HgSbF6 (space group P-1) | r²SCAN+rVV10 | bulk modulus: 20 GPa